Relaxed structures from a DFT study of Y on Al's site next to interstitial O in Al2O3 (R-3c)

They can include metastable forms, forms that only their symmetry keeps from distorting, and reference structures, such as a clean host or a free molecule. Many lattices were held, and may come from another functional. Learned potentials proposed many of the starting structures, and made any amorphous part.

A supercell with the defect (31 Al, 49 O and 1 Y atoms), relaxed in r2SCAN:
81
Lattice="4.7596 8.2438 0 9.5191 0 0 4.7596 -2.7479 -8.6642" pbc="T T T"
Al 16.586 3.794 -8.585
Al 9.525 0.067 -8.454
Al 14.294 -0.029 -8.416
Al 11.825 4.094 -8.448
O 8.077 2.584 -7.653
O 15.004 3.601 -7.702
O 12.854 -2.298 -7.556
O 10.647 -1.085 -7.621
O 7.909 -0.163 -7.563
O 12.703 0.016 -7.559
O 10.259 1.521 -7.599
O 12.771 2.742 -7.6
O 10.184 4.008 -7.59
O 12.39 5.587 -7.609
O 5.671 -1.35 -7.55
O 15.017 1.339 -7.546
O 16.702 4.896 -7.266
Y 14.409 5.459 -7.008
Al 7.143 1.317 -6.737
Al 11.881 1.416 -6.742
Al 9.645 5.505 -6.661
Al 14.287 2.642 -6.261
Al 9.503 2.744 -6.27
Al 7.149 -1.36 -6.23
Al 11.992 -1.216 -6.176
O 6.429 0.117 -5.381
O 11.167 0.172 -5.379
O 8.604 1.377 -5.411
O 13.353 1.361 -5.377
O 6.433 2.641 -5.43
O 11.169 2.652 -5.426
O 13.584 4.135 -5.358
O 8.825 4.255 -5.411
O 11.008 5.503 -5.38
O 4.086 -1.461 -5.342
O 8.744 -1.444 -5.337
O 15.819 5.662 -5.228
Al 11.93 4.105 -4.582
Al 7.153 4.16 -4.602
Al 4.784 0.019 -4.537
Al 9.509 0.015 -4.546
Al 7.147 1.4 -4.099
Al 11.894 1.376 -4.081
Al 9.534 5.495 -4.052
Al 14.291 5.517 -4.11
O 7.876 2.877 -3.278
O 5.695 4.136 -3.265
O 10.452 4.092 -3.272
O 12.64 5.364 -3.261
O 3.303 0.01 -3.223
O 8.041 0.03 -3.213
O 5.496 1.266 -3.241
O 10.238 1.269 -3.249
O 12.63 2.831 -3.227
O 7.902 5.396 -3.203
O 10.255 6.992 -3.225
O 14.972 7.007 -3.209
Al 11.905 6.857 -2.463
Al 9.514 2.741 -2.423
Al 4.782 2.759 -2.433
Al 7.12 6.888 -2.412
Al 7.134 4.139 -1.977
Al 11.902 4.062 -1.97
Al 4.76 -0.007 -1.916
Al 9.493 -0.007 -1.921
O 6.221 2.782 -1.153
O 11.11 5.515 -1.204
O 1.612 -0.119 -1.102
O 8.788 1.492 -1.096
O 10.979 2.722 -1.09
O 4.036 3.991 -1.114
O 8.771 3.966 -1.121
O 6.392 5.609 -1.098
O 13.308 6.835 -1.077
O 8.58 6.874 -1.059
O 6.383 -0.124 -1.024
O 4.053 1.454 -1.022
Al 7.146 1.463 -0.297
Al 9.427 5.398 -0.295
Al 4.759 5.475 -0.25
Al 2.349 1.353 -0.232

A supercell with the defect (31 Al, 49 O and 1 Y atoms), relaxed in HSE06:
81
Lattice="4.7596 8.2438 0 9.5191 0 0 4.7596 -2.7479 -8.6642" pbc="T T T"
Al 16.583 3.791 -8.584
Al 9.523 0.067 -8.454
Al 14.293 -0.031 -8.412
Al 11.826 4.095 -8.447
O 8.077 2.584 -7.652
O 14.995 3.605 -7.707
O 10.643 -1.09 -7.623
O 7.908 -0.162 -7.564
O 12.701 0.012 -7.557
O 10.258 1.521 -7.599
O 12.768 2.74 -7.601
O 10.185 4.009 -7.589
O 12.402 5.588 -7.612
O 12.841 -2.308 -7.544
O 5.673 -1.353 -7.55
O 15.016 1.34 -7.545
O 16.706 4.902 -7.273
Y 14.415 5.456 -6.994
Al 7.143 1.317 -6.738
Al 11.88 1.416 -6.745
Al 9.647 5.505 -6.66
Al 14.287 2.64 -6.263
Al 9.503 2.744 -6.269
Al 7.152 -1.36 -6.231
Al 11.996 -1.211 -6.172
O 6.431 0.117 -5.381
O 11.166 0.173 -5.378
O 8.604 1.377 -5.411
O 13.352 1.36 -5.377
O 6.433 2.642 -5.43
O 11.169 2.652 -5.426
O 13.586 4.135 -5.36
O 8.825 4.256 -5.412
O 11.01 5.502 -5.381
O 4.089 -1.459 -5.341
O 8.747 -1.446 -5.338
O 15.821 5.663 -5.229
Al 11.932 4.104 -4.584
Al 7.154 4.16 -4.603
Al 4.786 0.02 -4.538
Al 9.508 0.015 -4.546
Al 7.148 1.401 -4.099
Al 11.894 1.376 -4.08
Al 14.292 5.517 -4.105
Al 9.534 5.496 -4.049
O 7.877 2.877 -3.278
O 5.696 4.136 -3.265
O 10.452 4.091 -3.271
O 12.64 5.364 -3.261
O 3.303 0.01 -3.224
O 8.043 0.029 -3.214
O 5.496 1.266 -3.243
O 10.238 1.269 -3.248
O 12.63 2.832 -3.228
O 7.902 5.395 -3.203
O 10.256 6.992 -3.226
O 14.973 7.008 -3.209
Al 11.905 6.858 -2.464
Al 9.513 2.74 -2.422
Al 4.781 2.758 -2.434
Al 7.121 6.889 -2.413
Al 7.133 4.14 -1.976
Al 11.901 4.062 -1.969
Al 4.76 -0.006 -1.915
Al 9.493 -0.008 -1.919
O 6.22 2.783 -1.153
O 11.11 5.514 -1.204
O 1.611 -0.119 -1.101
O 8.786 1.49 -1.092
O 10.978 2.721 -1.089
O 4.036 3.991 -1.114
O 8.769 3.965 -1.12
O 6.391 5.61 -1.098
O 13.307 6.834 -1.078
O 8.577 6.874 -1.064
O 6.383 -0.123 -1.029
O 4.052 1.457 -1.028
Al 7.143 1.463 -0.298
Al 9.423 5.399 -0.298
Al 4.758 5.475 -0.252
Al 2.351 1.352 -0.234

A supercell with the defect (31 Al, 49 O and 1 Y atoms), relaxed in PBEsol:
81
Lattice="4.7596 8.2438 0 9.5191 0 0 4.7596 -2.7479 -8.6642" pbc="T T T"
Al 16.585 3.803 -8.585
Al 9.523 0.067 -8.452
Al 14.293 -0.031 -8.419
Al 11.831 4.094 -8.445
O 8.079 2.588 -7.655
O 15.003 3.61 -7.695
O 12.854 -2.302 -7.562
O 5.674 -1.35 -7.551
O 10.645 -1.086 -7.612
O 7.907 -0.162 -7.565
O 12.701 0.011 -7.562
O 15.013 1.346 -7.551
O 10.259 1.523 -7.6
O 12.774 2.741 -7.598
O 10.186 4.007 -7.592
O 12.398 5.588 -7.602
O 16.694 4.902 -7.252
Y 14.412 5.461 -6.999
Al 7.141 1.32 -6.741
Al 11.88 1.413 -6.744
Al 9.648 5.503 -6.662
Al 14.283 2.645 -6.259
Al 9.502 2.743 -6.27
Al 7.151 -1.36 -6.229
Al 11.991 -1.219 -6.174
O 6.428 0.118 -5.382
O 11.165 0.174 -5.379
O 8.602 1.375 -5.413
O 13.349 1.359 -5.378
O 6.433 2.64 -5.431
O 11.169 2.65 -5.427
O 13.589 4.139 -5.359
O 8.828 4.254 -5.412
O 11.009 5.504 -5.376
O 4.088 -1.466 -5.345
O 8.746 -1.45 -5.338
O 15.814 5.67 -5.224
Al 11.932 4.103 -4.585
Al 7.152 4.162 -4.609
Al 4.783 0.018 -4.54
Al 9.508 0.013 -4.548
Al 7.146 1.401 -4.099
Al 11.892 1.375 -4.079
Al 14.289 5.516 -4.106
Al 9.535 5.493 -4.049
O 7.875 2.879 -3.28
O 5.696 4.134 -3.267
O 10.454 4.089 -3.273
O 12.639 5.362 -3.259
O 3.304 0.009 -3.224
O 8.042 0.031 -3.215
O 5.496 1.263 -3.24
O 10.238 1.266 -3.248
O 12.629 2.832 -3.229
O 7.902 5.395 -3.204
O 10.253 6.994 -3.225
O 14.97 7.007 -3.207
Al 11.905 6.858 -2.466
Al 9.513 2.74 -2.427
Al 4.78 2.757 -2.435
Al 7.121 6.886 -2.415
Al 7.133 4.138 -1.977
Al 11.901 4.064 -1.968
Al 4.761 -0.008 -1.912
Al 9.495 -0.007 -1.918
O 6.217 2.781 -1.15
O 11.104 5.518 -1.207
O 1.616 -0.12 -1.099
O 8.789 1.491 -1.097
O 10.978 2.722 -1.09
O 4.036 3.992 -1.115
O 8.769 3.961 -1.122
O 6.395 5.609 -1.1
O 13.309 6.836 -1.079
O 8.58 6.873 -1.058
O 6.388 -0.126 -1.021
O 4.054 1.457 -1.024
Al 7.146 1.462 -0.297
Al 9.429 5.395 -0.294
Al 4.761 5.477 -0.255
Al 2.352 1.354 -0.234

A supercell with the defect (31 Al, 49 O and 1 Y atoms), relaxed in RPBE:
81
Lattice="4.7596 8.2438 0 9.5191 0 0 4.7596 -2.7479 -8.6642" pbc="T T T"
Al 16.586 3.805 -8.585
Al 9.522 0.068 -8.453
Al 14.293 -0.03 -8.42
Al 11.828 4.091 -8.446
O 8.075 2.586 -7.655
O 15.002 3.611 -7.696
O 12.871 -2.304 -7.579
O 10.644 -1.083 -7.612
O 7.911 -0.16 -7.563
O 12.703 0.016 -7.564
O 15.016 1.343 -7.55
O 10.261 1.52 -7.601
O 12.77 2.742 -7.597
O 10.185 4.01 -7.592
O 12.392 5.582 -7.599
O 5.672 -1.348 -7.549
O 16.708 4.897 -7.243
Y 14.406 5.464 -7.008
Al 7.141 1.32 -6.74
Al 11.88 1.413 -6.744
Al 9.65 5.502 -6.661
Al 14.283 2.645 -6.258
Al 9.502 2.742 -6.269
Al 7.15 -1.358 -6.228
Al 11.991 -1.222 -6.178
O 6.425 0.116 -5.381
O 11.163 0.169 -5.38
O 8.606 1.375 -5.413
O 13.353 1.359 -5.377
O 6.431 2.645 -5.431
O 11.167 2.654 -5.427
O 13.587 4.136 -5.36
O 8.829 4.249 -5.407
O 11.013 5.504 -5.374
O 4.085 -1.465 -5.346
O 8.743 -1.446 -5.338
O 15.816 5.671 -5.223
Al 11.932 4.103 -4.585
Al 7.152 4.163 -4.61
Al 4.782 0.017 -4.54
Al 9.508 0.013 -4.549
Al 7.146 1.402 -4.099
Al 11.892 1.375 -4.08
Al 14.288 5.516 -4.108
Al 9.535 5.492 -4.048
O 7.877 2.876 -3.28
O 5.692 4.135 -3.268
O 10.451 4.089 -3.272
O 12.642 5.365 -3.258
O 3.3 0.009 -3.223
O 8.036 0.032 -3.213
O 5.498 1.266 -3.238
O 10.24 1.27 -3.249
O 12.632 2.827 -3.228
O 7.905 5.399 -3.203
O 10.255 6.99 -3.225
O 14.97 7.004 -3.207
Al 11.906 6.857 -2.466
Al 9.513 2.74 -2.427
Al 4.78 2.758 -2.436
Al 7.12 6.888 -2.415
Al 7.133 4.139 -1.978
Al 11.901 4.063 -1.967
Al 4.761 -0.007 -1.912
Al 9.493 -0.007 -1.919
O 6.221 2.781 -1.151
O 11.103 5.516 -1.206
O 1.612 -0.116 -1.1
O 8.788 1.49 -1.101
O 10.983 2.722 -1.089
O 4.034 3.995 -1.116
O 8.768 3.965 -1.122
O 6.392 5.605 -1.101
O 13.312 6.838 -1.079
O 8.583 6.875 -1.057
O 6.384 -0.122 -1.017
O 4.053 1.452 -1.02
Al 7.146 1.463 -0.3
Al 9.428 5.396 -0.294
Al 4.759 5.477 -0.255
Al 2.351 1.353 -0.233
